Computed values

oxygen vacancy (V_O) in low-density amorphous InGaZnO4 (ρ = 4.75 g/cm³), 168-atom sample no. 6 by r2SCAN (remark: a learned potential made the glass; not checked against measurements) -> mean O-site energy relative to the most stable form identified, over all O sites, +2 charge state, local relaxations only 1.93 eV, standard deviation of the site-resolved energy over all O sites for q = +2, each only locally relaxed 0.70 eV